{"formula": "InK3F4", "sg": "Pmn21, No. 31", "xc": "r²SCAN shifted to the HSE06 gap", "n (E ∥ a, λ = 589 nm)": 1.67, "real part of the refractive index for E ∥ b at 589 nm": 1.68, "real part of the refractive index for E ∥ c at 589 nm": 1.65}
{"formula": "Al2Ag10Sr", "sg": "Fmmm, No. 69", "xc": "r2SCAN", "mean atomic volume [Å³/atom]": 18.8}
{"formula": "VCaRbBr6", "sg": "P312, No. 149", "xc": "r²SCAN+U+rVV10 shifted to the HSE06 gap", "ordinary refractive index at 589 nm": 1.82, "real part of the refractive index for E ∥ c at 589 nm": 1.80}
{"formula": "(H3O)C2O2Cl2F·5H2O", "sg": "P-1, No. 2", "xc": "r²SCAN+rVV10", "density of states effective mass for electrons [m0]": 6.3, "conduction band effective density of states N_c at room temperature [cm^-3]": 3.9e+20, "energy separation to the next conduction band [eV]": 0.15, "hole effective mass m_h* [m0]": 18, "m_dh* [m0]": 14, "300 K effective density of valence-band states N_V [cm^-3]": 1.3e+21}
{"formula": "La3As2O7Br", "sg": "P42/mnm, No. 136", "xc": "r2SCAN", "hole effective mass in the ab plane [m0]": 1.0, "hole mass parallel to the c-axis [m0]": 3.8}
{"formula": "Pb3Th", "sg": "Pm-3m, No. 221", "xc": "r2SCAN", "C_abs/V of a small sphere in water (400–700 nm) [μm²/μm³]": 12, "C_abs/V of a small sphere in water (700–1350 nm) [μm²/μm³]": 4.5}
{"formula": "Sc4PdCu2Ag", "sg": "R-3m", "xc": "r2SCAN", "ħω_p (intraband, unscreened) [eV]": 5.04, "smallest principal Drude plasma energy ħω_p [eV]": 4.97, "lowest plasmon energy ħω_pl [eV]": 12.14, "plasmonic quality factor −ε_1/ε_2 at 633 nm": 0.60, "total solar absorptance of an opaque surface [%]": 39, "T_vis of a 10 nm film [%]": 56}
{"formula": "Ag2NO3Br", "sg": "Pnma, No. 62", "xc": "r2SCAN", "average Bader volume of Ag [Å^3]": 19.2, "average Bader volume of N [Å^3]": 5.6, "average Bader volume of Br [Å^3]": 28.5, "average Bader volume of O [Å^3]": 12.9}
{"formula": "Ho4O7BCl", "sg": "P21/c, No. 14", "xc": "r2SCAN", "bulk modulus [GPa]": 125}
{"formula": "TiInRbF6", "sg": "Cm, No. 8", "xc": "r²SCAN+U", "titanium 3d occupation number per atom": 1.7, "barycentre of the filled part of the Ti 3d band referenced to the valence band edge E_v [eV]": -5.09, "fluorine 2p occupation number per atom": 5.6, "barycentre of the filled part of the F 2p band referenced to the valence band edge E_v [eV]": -3.96}
{"formula": "Sc2Mn", "sg": "I4/mmm", "xc": "r2SCAN", "μ_Sc [μB]": -0.51, "μ_Mn [μB]": 3.98}
{"formula": "SnAg2Te3", "sg": "Fdd2, No. 43", "xc": "r²SCAN+rVV10", "principal EFG component V_zz at the Sn site [×10²¹ V/m²]": -9.44, "quadrupole asymmetry parameter for tin": 0.70}
{"formula": "Au2Hf4CN", "sg": "P-3m1, No. 164", "xc": "r2SCAN", "nitrogen 2p occupation number per atom": 4.1, "occupied N 2p band center relative to the Fermi level [eV]": -5.58}
{"formula": "Sr2Rh5Zn5", "sg": "Pmmm", "xc": "r2SCAN", "mean atomic volume [Å³/atom]": 17.4}
{"formula": "W4Nb2Si5", "sg": "Ibam, No. 72", "xc": "r2SCAN", "mean atomic volume [Å³/atom]": 14.6}
{"formula": "Al3PtY3", "sg": "C2/m, No. 12", "xc": "r2SCAN", "nearest-neighbour bond length d(Pt–Al) [angstrom]": 2.52, "distance between nearest aluminum atoms [angstrom]": 2.61, "nearest-neighbour bond length d(Y–Pt) [angstrom]": 3.03, "nearest-neighbour bond length d(Y–Al) [angstrom]": 3.08}